Calculations on Ba2Sb (space group Cmcm) with r2SCAN+rVV10 yield a minimum barium–antimony bond distance d_min of 3.51 angstrom.
With DFT (r2SCAN), we obtain for ZnHf(SO4)3 (space group R3c) an electric field gradient (EFG) V_zz at zinc nuclei of 0.22 ×10²¹ V/m², a η_Q(Zn) of 0.00, a Zn quadrupolar coupling constant C_Q (absolute value) of 0.643 MHz, a maximum zinc nuclear quadrupole resonance (NQR) frequency of 0.193 MHz, an electric field gradient (EFG) V_zz at hafnium nuclei of 2.08 ×10²¹ V/m² and a η_Q(Hf) of 0.00.
With r2SCAN+rVV10 shifted to the HSE06 gap, we obtain for (NH3)2·H2O (space group No. 14) a photon energy at which the direct absorption coefficient reaches 1 μm⁻¹ of 6.33 eV, a calculated offset of the absorption onset above the band gap of 0.03 eV, a photon energy at which the direct absorption coefficient reaches 10 μm⁻¹ of 7.44 eV, a coefficient of direct absorption for 589 nm light of 0.00 per μm and an ideal solar cell efficiency for a 0.5 μm thick absorber with direct absorption only of 0.0 %.
With r2SCAN+rVV10, we obtain for NaErCl4 (space group P2/c) an electron effective mass at 4° from the c axis of 1.1 m0, a conduction-band effective mass along b of 2.2 m0 and an electron effective mass at 4° from the normal to the bc plane of 3.2 m0.
Calculations on CaMgGa4 (space group P-6m2) with DFT (r2SCAN) yield a heat of formation of -0.40 eV atom⁻¹.
Calculations on Rb3V3O8 (space group No. 164) with r2SCAN+U yield a heat of formation of -2.43 eV atom⁻¹.
With DFT (r2SCAN), we obtain for ScNi4Sb (space group No. 216) a heat of formation of -0.34 eV atom⁻¹.
With DFT (r2SCAN), we obtain for Y2CoZn (space group P21/m) an electric field gradient (EFG) V_zz at cobalt nuclei of -3.25 ×10²¹ V/m², a η_Q(Co) of 0.83, a Co quadrupolar coupling constant C_Q (absolute value) of 33.0 MHz, a maximum cobalt nuclear quadrupole resonance (NQR) frequency of 6.55 MHz, an electric field gradient (EFG) V_zz at zinc nuclei of 4.90 ×10²¹ V/m² and a η_Q(Zn) of 0.10.
Calculations on Mg4In4Sn (space group I4/mmm) with DFT (r2SCAN) yield a ρλ along the worst axis of 11.4 ×10⁻¹⁶ Ω m².
Calculations on CoPd (space group R-3m) with DFT (r2SCAN) yield a CIELAB lightness L* of 86, a CIELAB red-green coordinate a* of 1, a b* of 1 and a CIE 1976 a,b chroma of 1.
With DFT (r2SCAN), we obtain for HfTi3P (space group Pnma) a mean atomic volume of 17.0 A^3/atom.
Calculations on K3PaV2S6 (space group C2/m) with hybrid DFT (HSE06) yield a calculated bandgap energy of 2.43 eV.